DFT results

compound, symmetry, case, method, remark, result
"InGaZnO₄ (amorphous, quench rate = 270 K/ps)", -, "Ga atom (neighbours O at 1.78, 1.80 and 1.80 Å; nearest metal Ga at 3.17 Å; 2.43 Å from the defect) at an O vacancy (charge +2; the missing O was bonded to 1 In, 1 Ga and 2 Zn; nearest metals In at 2.2 Å, Ga at 2.4 Å, Zn at 2.4 Å, Zn at 2.5 Å and In at 3.6 Å)", r2SCAN, such values missed their lab check; a learned potential made the glass, C_Q(⁷¹Ga) 60.3 MHz; quadrupolar asymmetry parameter ηQ 0.20
alpha-quartz SiO₂, "P3₂21, No. 154", Na in an interstitial position, r2SCAN with HSE06 band edges + a polaron self-interaction correction, a lower state may be missing, zero-phonon transition energy for hole capture by the q = 0 defect 6.57 eV; relaxation energy for hole capture in charge state 0 3.11 eV; average vibrational quantum for hole capture by a center of charge 0 66 meV; lower-bound Huang-Rhys factor for capture of a hole by the defect with charge 0 47.3; classical energy barrier for hole capture by multiphonon emission at charge 0 0.96 eV; luminescence band width at room temperature for capture of a hole by the defect with charge 0 1.15 eV